First-principles data

Ti7Sn (I4/mmm); r²SCAN (remark: doubtful); transverse speed of sound in a polycrystal 2.744 km/s; elastic Debye temperature 350.9 K